DFT results

crystal & case & theory & remark & result \\
\hline
gas-phase dissociation Ir(acac)(C2H4) → Ir(C2H4) + acac & acac: acetylacetonato & ωB97M-V//ωB97X-D3(BJ) & not checked against measurements & bond strength (BDE, 0 K) 3.66 eV \\
adsorbed CH$_3$C(O)$_2$CHC(CH$_2$)O on Mo(111) & - & optB88-vdW//rev-vdW-DF2 & the same calculation in rev-vdW-DF2 missed its lab check & formation energy relative to CH$_4$(g), H$_2$O(g) and H$_2$(g) 1.67 eV \\